HISS predicts that the (100) surface of V5Al3 (space group I4/mmm) (9.1 Å film) has a work function of 4.36 eV. DFT (PBEsol) gives hexagonal Al3 Cr1(0001) surface (space group P6_3/mmc) (slab thickness = 6.8 Å) a work function of 4.49 eV. DFT (PBEsol) predicts that orthorhombic Si1 Ta1 V1(001) surface (space group Pnma) (slab thickness = 3.9 Å) has a work function of 4.59 eV. HSE12 gives orthorhombic Al1 Au2 Zn2(110) surface (space group Cmc2_1) (slab thickness = 12.5 Å) (remark: doubtful: the cells may differ in a second way, such as a distortion that only some of them made, so their differences needn't come from the stated change) a work function of 4.43 eV. DFT (PBEsol) predicts that monoclinic N5 Sn2 Ti3(100) surface (space group C2/m) (slab thickness = 15.0 Å) has a work function of 3.85 eV. HSE06 hybrid DFT predicts that a (100) film of Sc3SiN (about 9 Å thick (on the ordered crystal's own axes), with Ga for the outermost Sc) has a work function of 3.95 eV. optB88-vdW predicts that the (11-20) surface of MgInVCl6 (space group P312) (12.6 Å film) (remark: doubtful) has a work function of 5.65 eV. r2SCAN meta-GGA gives orthorhombic Mg1 O4 Os1(010) surface (space group Cmmm) (slab thickness = 6.5 Å) (remark: doubtful) a work function of 6.13 eV. HSE06 hybrid DFT gives rhombohedral La1 O2 Y1(11-20) surface (space group R-3m) (slab thickness = 13.4 Å) a work function of 2.28 eV. AM05 gives the (10-10) surface of Ba2LaAg6 (space group P6/mmm) (7.2 Å film) a work function of 2.19 eV. r²SCAN+D3(BJ)+SOC predicts that hexagonal C1 Nb2 Si1(11-20) surface (space group P6_3/mmc) (slab thickness = 6.4 Å) has a work function of 3.97 eV. AM05 predicts that the (11-20) surface of La2Pt3PdSn2 (space group P3m1) (4.6 Å film) has a work function of 2.88 eV. r²SCAN+SOC gives trigonal Au1 In1 Pd2 Sn2(10-10) surface (space group P-3m1) (slab thickness = 4.0 Å) a work function of 4.47 eV. DFT (PBEsol) gives ThCr2Si2-type BaRu2As2(101) surface (slab thickness = 11.8 Å) a work function of 4.29 eV. HSE06 hybrid DFT predicts that the (0001) surface of MnPt2Sn4 (space group R-3m) (9.1 Å film) has a work function of 4.11 eV. r²SCAN+rVV10 gives the (001) surface of TaNiGe (space group Pnma) (7.1 Å film) a work function of 4.41 eV.